DFT results

LDA run on trigonal Hf₂Pt₂Se₇Te (space group P3m1), at a pressure of 8 GPa finished: computed band-gap energy = 0.00 eV
WC+SOC run on tetragonal WGe₂ (space group I4/mmm), +1% (001) biaxial strain finished: computed band-gap energy = 0.00 eV